| compound | space group | case | functional | average nearest-neighbor distance ⟨d_NN⟩ [Å] | geometric slab thickness excluding atomic radii [Å] | shortest nearest-neighbor distance [Å] |
|---|---|---|---|---|---|---|
| BiCsMg | P4/nmm | (100)-oriented surface, 7.5 Å thin film | DFT (PBEsol) | 3.202 | 5.576 | 2.838 |